Simulation summary

r²SCAN shifted to the HSE06 gap gives sodium aluminium diphosphate (space group P2_1/c) a direct absorption edge (α = 1 μm⁻¹) of 8.42 eV, a calculated absorption onset energy minus bandgap of 0.96 eV, a direct absorption edge (α = 10 μm⁻¹) of 9.41 eV, an α_direct at λ = 589 nm of 0.00 per μm and an ideal solar conversion efficiency of a 0.5 micron thick PV cell without phonon-assisted absorption of 0.0 %.

r²SCAN gives Cr3CoIr4 (space group I4/mmm) a B_0 of 247 GPa.

r²SCAN predicts that ordered MgIn2.5Ga0.5 (space group Cmcm) has a N(E_F) of 0.41 per eV per atom.

r²SCAN gives VWP4 (space group Cm) a worst-axis ρ_0λ of 45.4 ×10⁻¹⁶ Ω m² and a transport spin polarisation of -5 %.

HSE predicts that C5H3ClCuN2O2 (space group Pbcm) has a calculated band gap of 2.9 eV.

r²SCAN gives MnNi4Si (space group C2/m) an atomic volume of 11 Å3/atom.

r²SCAN+rVV10 predicts that C14H21NO (space group P2_1) has an average Bader volume of C of 8.2 Å^3, an average Bader volume of H of 6.7 Å^3, an average Bader volume of O of 18.5 Å^3 and an average Bader volume of N of 10.8 Å^3.

r²SCAN predicts that TiAuGa (space group Cmcm) has a DOS at E_F with SOC of 0.37 per eV per atom.

r²SCAN predicts that BaRh5P2 (space group Immm) has a 450 nm reflectance of 53 %, a 550 nm reflectance of 56 %, a 633 nm reflectance of 56 % and a 650 nm reflectance of 57 %.

r²SCAN+rVV10 predicts that Bi2SbAs (space group R3m) has a CIELAB lightness L* of 81, a CIE a* of -2, a CIELAB yellow-blue coordinate b* of -4 and a metric chroma C*_ab of 4.

HSE predicts that C5H12ClNO (space group P2_1/c) has a calculated minimum direct band gap of 5.93 eV and a calculated E_g (with SOC) of 5.93 eV.

r²SCAN predicts that Cs3Rb3ZnF8 (space group R-3m) has an in-plane (ab) electron effective mass of 0.59 m_0 and an electron effective mass along [001] of 0.70 m_0.

r²SCAN gives Y4AgAl (space group P4/mmm) a plasma frequency ω_p of 2.78 eV, a root-mean-square Fermi velocity of 3.60 ×10⁵ m/s, a ρ_0 × λ of 23.7 ×10⁻¹⁶ Ω m², an ω_p,min of 1.41 eV, a largest intraband plasma frequency of 3.26 eV and a product of resistivity and electron mean free path along the most favourable axis of 17.5 ×10⁻¹⁶ Ω m².

r²SCAN gives Sc3RuPt2 (space group P4/mmm) a plasma frequency ω_p of 4.88 eV, a root-mean-square Fermi velocity of 6.94 ×10⁵ m/s, a ρ_0 × λ of 15.2 ×10⁻¹⁶ Ω m², an ω_p,min of 3.83 eV, a largest intraband plasma frequency of 5.32 eV and a product of resistivity and electron mean free path along the most favourable axis of 12.8 ×10⁻¹⁶ Ω m².

r²SCAN predicts that La4Cu3MoO12 (space group P2_1/m) has a stiffness matrix element C44 of 50.7 GPa, a stiffness matrix element C55 of 45.3 GPa, a stiffness matrix element C66 of 48.0 GPa, a stiffness matrix element C15 of -0.7 GPa, a stiffness matrix element C25 of 0.0 GPa and a stiffness matrix element C35 of -0.3 GPa.

r²SCAN gives i-MAX Zr2Cr4Al3C3 a N(E_F) of 0.43 per eV per atom.